DFT-PBEsol run on CrMoAs4 (space group P2, #3) finished: theoretical density = 7.079 g/cc, mean nearest-neighbour distance = 2.480 Å, unit cell dimension a = 5.526 Å, lattice parameter b = 2.985 Å, c-axis lattice parameter = 6.365 Å, conventional unit cell angle β = 90.06 degrees
GFN1-xTB (tight binding) run on Ga6N5P (space group Cm, #8), +3% uniaxial deformation along [010] finished: E_strain = 5.071 meV/atom, σ (uniaxial, tension positive) = 3.725 GPa
CHGNet 0.3.0 (machine-learned potential) run on SrCaO4 (space group I422, #97), -1.5% uniaxial deformation along [001] finished: lowest q = 0 optical phonon frequency ν_opt (minus sign if imaginary) = 68.90 1/cm
DFT-PBEsol run on AlInO3 (space group Pm-3m, #221) finished: volume per atom = 9.9 Å³/atom
PW91+SOC run on ZnIrTaZr (space group P4mm, #99) finished: DOS within ~0.2 eV of EF = 0.811 states/eV per atom, mean Fermi velocity ⟨vF⟩ = 3.269 10⁵ m/s
PET-MAD-S 1.6+D3(BJ) (machine-learned potential) run on BiAuF4 (space group Cmmm, #65) finished: lowest q = 0 optical phonon frequency ν_opt (minus sign if imaginary) = -189.4 1/cm
DFT-PBE run on IrNi (space group Imma, #74) finished: volume per atom = 12.9 Å³/atom
PET-MAD-S 1.6 (machine-learned potential) run on corundum-type diindium trisulfide finished: formation energy from the elements = -0.77 eV per atom [measured: In2S3 (I41/amd): formation enthalpy = -85 kcal/mol (298 K)]
DFT-PBEsol run on ZrBi2PbO6 (space group R32, #155) finished: theoretical density = 8.280 g/cc, mean nearest-neighbour distance = 2.146 Å, unit cell dimension a = 6.131 Å, c-axis lattice parameter = 15.01 Å, average distance from the Bi site to its 6 nearest neighbors = 2.353 Å
hybrid DFT (HSE06) run on Tl3Cu5O4 (space group C2) finished: calculated lowest direct bandgap = 1.615 eV
PET-OMAD-S (machine-learned potential) run on Mg2GeSiN4 (space group P21), +1% biaxial strain in the (010) plane finished: E_strain = 2.521 meV/atom, average in-plane stress (tensile positive) = 3.463 GPa
rigid-ion Morse (force field) run on Si2GeO6 (space group C222, #21), +2% (100) biaxial strain, out-of-plane dimension fixed finished: E_strain = 10.56 meV/atom, average in-plane stress (tensile positive) = 5.498 GPa